{"formula": "free-standing (100) film of 3 cation layers cut from body-centred tetragonal (P42/mnm) AlN", "case": "indexed on a 5.3 × 5.3 × 3.1 Å cell, bare", "xc": "HSE06 on r2SCAN+rVV10 geometries", "remark": "not checked against measurements", "surface energy (mean of both faces) [J/m^2]": 1.62, "energy difference ΔE relative to the bulk P63mc wurtzite polymorph [meV per cation]": 616.2, "energy of the crystal that it was cut from relative to the bulk wurtzite (P63mc) phase [meV per cation]": 66.8, "absolute difference in E_vac between the top and bottom surfaces [eV]": 0.00}
{"formula": "bare TiN(100)", "case": "reaction [C5H7O2]* + Ru(tmm)(CO)3 → [C5H7O2]Ru(tmm)(CO)2* + CO (Ru(tmm)(CO)3 = tricarbonyl(trimethylenemethane)ruthenium) at a full inhibitor layer of acetylacetone (enol) (bound by Hacac → C5H7O2* + ½ H2; 3.4 per nm²), less one molecule per cell,, 1.78 nm² cell", "xc": "optB88-vdW//r2SCAN+rVV10", "remark": "not checked against measurements; a structure isn't fully relaxed; from a constrained structure, not a true saddle; its electronic state is in doubt", "reaction barrier from the adsorbed state [eV]": 2.35}
{"formula": "an isolated pair of neutral Ar and Rh atoms", "case": "lowest electronic state found, spin-unrestricted", "xc": "scalar-relativistic LDA", "remark": "unlike r2SCAN's", "difference between the numbers of majority- and minority-spin electrons at 0.25 Å": 1, "difference between the numbers of majority- and minority-spin electrons at 2.6 Å": 1, "difference between the numbers of majority- and minority-spin electrons at 2.8 Å": 1, "difference between the numbers of majority- and minority-spin electrons at 3 Å": 1}
{"formula": "AlF* + H* → Al* + HF* on the Al-terminated RuAl(100) surface", "xc": "optB88-vdW//rev-vdW-DF2", "remark": "this method puts whole depositions too far uphill", "reaction energy at infinite separation of the adsorbed species [eV]": 2.11}
{"formula": "an isolated pair of neutral He and Ar atoms", "case": "lowest electronic state found", "xc": "scalar-relativistic r2SCAN", "HOMO eigenvalue at an interatomic distance of 2 Å [eV]": -10.09, "HOMO eigenvalue at an interatomic distance of 2.2 Å [eV]": -10.39, "HOMO eigenvalue at an interatomic distance of 2.4 Å [eV]": -10.54, "HOMO eigenvalue at an interatomic distance of 2.6 Å [eV]": -10.62, "HOMO eigenvalue at an interatomic distance of 2.8 Å [eV]": -10.66}
{"formula": "clean (110) surface of molybdenum", "case": "bis(ethylbenzene)molybdenum adsorbed on a full inhibitor layer of 3-hexyne (bound by hexyne → C6H9* + ½ H2; 3.3 per nm²), less one molecule per cell,, 1.54 nm² cell", "xc": "transition-state theory on optB88-vdW//r2SCAN+rVV10", "remark": "not checked against measurements; a structure isn't fully relaxed; with estimated vibrations", "Arrhenius desorption activation energy of the intact molecule at 250 °C [eV]": 0.94, "log10 of the molecular desorption rate constant in s⁻¹ at 150 °C": 7.2, "log10 of the molecular desorption rate constant in s⁻¹ at 250 °C": 9.4, "log10 of the molecular desorption rate constant in s⁻¹ at 350 °C": 10.8}
{"formula": "bare W(110) versus amorphous Si3N4 with 4.3 NH2 and 4.3 NH per nm²", "case": "initial uptake of MoCl5 after the inhibitor 1-hexene (100 Pa; a layer with a one-molecule gap in each cell wherever it stays), precursor at 10 Pa", "xc": "transition-state theory on rev-vdW-DF2//r2SCAN+rVV10 (no better than guessing on published processes)", "remark": "this method missed its lab check on sticking probabilities; first steps on ideal surfaces, not a film's selectivity; one patch of a glass that a learned potential made; the limits are for a further step that takes 1 s or no time; the slab has a lower form; this approach missed its lab check on selectivity; uptake on Si3N4 may be too high; uptake on W(110) is rough", "lower limit of log10 of the uptake-rate ratio W(110)/Si₃N₄ at 550 °C": -3.3, "upper end of the range of log10(rate on W(110) / rate on Si₃N₄) for uptake at 550 °C": 1.4}
{"formula": "gas-phase reaction WF6(NHMe2) → WF6 + HNMe2", "xc": "ωB97M-V//PBE0-D3(BJ)", "remark": "this method missed its lab check", "enthalpy of bond dissociation at 298 K [kJ mol⁻¹]": 67.0, "reaction free energy at 298 K and 1 bar [kJ mol⁻¹]": 15, "reaction free energy at 500 K and 1 bar [kJ mol⁻¹]": -22, "reaction free energy at 700 K and 1 bar [kJ mol⁻¹]": -57}
{"formula": "CH₃NHC(ads) on Ni(111)", "xc": "optB88-vdW//rev-vdW-DF2", "remark": "the same calculation in rev-vdW-DF2 missed its lab check", "ΔE_form with CH₄, NH₃ and H₂ gases as the energy reference [eV]": 1.59}
{"formula": "gas-phase reaction MoO2(acac)2 + NH3 → MoO2(NH2)(acac) + Hacac", "case": "acac: acetylacetonato", "xc": "PBE0-D3(BJ)//ωB97M-V", "remark": "not checked against measurements; the saddle lies below the separated products; the barrier from the reactants' complex may be much higher", "apparent enthalpy barrier of the single step at 298 K, relative to infinitely separated reactants [kJ mol⁻¹]": 17.1}
{"formula": "(101)-oriented α-cristobalite SiO₂ with 4.9 single surface silanol groups per square nanometer", "case": "etch step (*O)2GeF2 + H2O(g) → (*O)GeF2(OH) + *OH (H2O breaking the Ge-O back bond; once the site has reacted with 1 HF; Ge in place of the reacting Si atom), 1.63 nm² cell", "xc": "RPBE//r2SCAN+rVV10", "remark": "r2SCAN+rVV10 missed its lab check on barriers", "activation energy E_a with respect to the adsorbed reactant state [eV]": 0.59, "ΔE‡ measured from the separated reactants [eV]": 0.70, "backward barrier [eV]": 0.24, "overall E_a (max. rise from any state to a later state) [eV]": 0.70}
{"formula": "Ta", "sg": "Im-3m", "case": "under a constant hydrostatic tension of 2 GPa, in tension along [111], other stresses relaxed, stress and strain counted from the hydrostatic state", "xc": "r²SCAN", "remark": "the structure may change to another form before the highest stress", "stiffness of the softest long-wavelength acoustic mode at a tensile strain of 10% [GPa]": 8.8, "stiffness of the softest long-wavelength acoustic mode at a tensile strain of 17.5% [GPa]": 25.4}
{"formula": "gaseous V(OH)⁻", "case": "quartet, anion of: hydroxovanadium", "xc": "ωB97X-D3(BJ)", "Hirshfeld charge q(V) [e]": -0.65, "charge on the hydroxy group from Hirshfeld population analysis [e]": -0.35, "Hirshfeld spin density on V": 2.98, "Hirshfeld spin on the coordinated OH group": 0.03}
{"formula": "gaseous AuCl(PF3)⁻", "case": "doublet, anion of: chloro(trifluorophosphine)gold", "xc": "ωB97X-D3(BJ)", "distance between Au and Cl [Å]": 2.323, "distance between Au and P [Å]": 2.262, "Cl–Au–P interatomic angle [°]": 180}
{"formula": "gaseous MoCl4(NEt2)", "case": "name: tetrachloro(diethylamido)molybdenum", "xc": "ωB97M-V//ωB97X-D3(BJ)", "remark": "not checked against measurements; far from the other functionals", "ionization energy without geometry relaxation [eV]": 8.53}
{"formula": "Ge–Si bond oxidation in Ge(SiH₃)(OH)₂-SiH₃ (SiGe cluster model) by aqueous H₂O₂", "case": "2 further explicit waters, etchant at 1 mol/L, multistep oxidation", "xc": "PBE0-D3(BJ)/SMD//B3LYP-D4", "remark": "this method missed its lab check", "reactant-complex free energy at 25 °C, referenced to the free reactants [kJ mol⁻¹]": 10.9, "relative Gibbs free energy of Int1 (bond unbroken, 25 °C, separated reactants = 0) [kJ mol⁻¹]": 76.7, "Gibbs energy of the second intermediate relative to the separated reactants (with the bond whole, 25 °C) [kJ/mol]": 66.7, "Gibbs energy of the third transition state relative to the separated reactants (Ge-O forms, Ge-Si breaks, O-O breaks and 3 H transfers, 25 °C) [kJ/mol]": 79.7, "Gibbs free energy change from the separated reactants to the product complex at 25 °C [kJ mol⁻¹]": -425.6}
{"formula": "tetragonal (P42/nmc) phase of Hf₀.₅Zr₀.₅O₂ doped with Ba on 3.12% of cation sites, with 1.56% of the O sites vacant for charge compensation", "case": "clamped to the polar phase's (001) plane at +2% biaxial strain, in its own lowest orientation, one quasi-random Zr16Hf15BaO63 cell", "xc": "r2SCAN+rVV10", "remark": "the tetragonal cell is distorted, and is tetragonal only on average", "crystallographic density [g/cc]": 7.802, "effective infrared-active mode frequency [cm⁻¹]": 230}
{"formula": "dissociation of adsorbed AlH₂F into adsorbed AlH₂ and F on W(110)", "xc": "harmonic transition-state theory on RPBE//rev-vdW-DF2", "log10 of the forward rate coefficient in s⁻¹ at 200 °C": -1.0, "log10 of the forward rate coefficient in s⁻¹ at 300 °C": 1.4, "log10 of the forward rate coefficient in s⁻¹ at 400 °C": 3.1, "log10 of the reverse rate constant in s⁻¹ at 300 °C, per site at unit coverages": 11.2, "log10 of the probability of reaction per surface impingement from the gas at 300 °C": 0.0}
{"formula": "amorphous InGaZnO_x (In/Ga/Zn molar ratio 4/2/3)", "case": "O atom (bonded to 2 In and 1 Zn; to 2 In and 2 Zn without the defect; 2.71 Å from the defect) at an O vacancy holding one H (charge +1; as H on metal; the missing O was bonded to 2 In and 2 Zn; nearest metals In at 2.0 Å, Zn at 2.2 Å, In at 2.3 Å, Zn at 2.6 Å and In at 3.4 Å)", "xc": "r²SCAN", "remark": "not checked against measurements; a learned potential made the glass; without the cell's charged background, about 0.2 eV higher per unit of positive charge; with the core hole its sign may differ", "initial-state O 1s binding energy relative to the average for oxygen in the defect-free film [eV]": 0.25, "initial-state oxygen 1s core-electron binding energy minus that of the same atom without the defect [eV]": -0.01}
{"formula": "reactant complex of the gas-phase abstraction Cu(iPr-amd) + Cl → Cu(CH3CH(CH3)NC(CH3)NC(CH3)CH3) + HCl", "case": "doublet; iPr-amd: N,N'-diisopropylacetamidinate", "xc": "ωB97X-D3(BJ)", "C-H bond length (bond that breaks during the reaction) [Å]": 1.11, "MBO of the C–H bond that breaks in the reaction": 0.90, "Cl–H distance (bond formed in the reaction) [Å]": 5.56, "Cl-H MBO (bond formed on reaction)": 0.00}
{"formula": "the reaction cyclo[C(CHCH3)CHCHCHCH]* → cyclo[C(CCH3)CHCHCHCH]* + H* on Si-terminated CoSi2(111)", "xc": "r2SCAN+rVV10//rev-vdW-DF2", "remark": "the same calculation in rev-vdW-DF2 missed its lab check", "transition-state energy relative to the adsorbed reactant [eV]": 0.88, "E_TS relative to the gas-phase reactant [eV]": -1.18}
{"formula": "HfO2", "sg": "Pca21", "case": "interstitial H, in the lowest form on its migration path", "xc": "DD-r2SCAN", "remark": "a rival form or path lies close; not checked against measurements", "relaxation volume at charge +1, Fermi level at the top of the valence band [Å³]": 1.5, "relaxation volume for q = +1, E_F at the CBM [Å³]": 3.3}
{"formula": "diamond cubic elemental silicon", "case": "C at an interstitial site (Cᵢ)", "observed": "Si (Fd-3m): defect level above the valence band = 1 eV (for C, acceptor (0/-), interstitial), defect level below the conduction band = 0.1 eV (for C, interstitial C, acceptor)", "xc": "HSE", "remark": "a charge may not be stable; a lower state may be missing; this method missed its lab check", "E(0/−) - E_VBM [eV]": 1.06, "E_CBM - E(0/−) [eV]": 0.08}
{"formula": "melt-quenched amorphous InGaZnO₄ (quench rate 3 K/ps)", "case": "Zn atom (neighbours O at 1.96, 2.00, 2.06 and 2.22 Å; H at 1.74 Å; nearest metal In at 2.86 Å; 1.74 Å from the defect) at an O vacancy holding one H (charge -1; as H on metal; the missing O was bonded to 2 Ga and 1 Zn; nearest metals Zn at 1.4 Å, Ga at 1.4 Å, Ga at 2.0 Å, Zn at 3.4 Å and Zn at 3.7 Å)", "xc": "HSE06 ΔSCF on r2SCAN geometries", "remark": "not checked against measurements; a learned potential made the glass; it may ionize in a larger cell; metals trap two of the electrons, and in HSE06 such forms are almost never as stable as charge +1; without the cell's charged background, about 0.2 eV higher per unit of positive charge", "E_B(Zn 2p) − ⟨E_B(Zn 2p, defect-free film)⟩ [eV]": -0.49}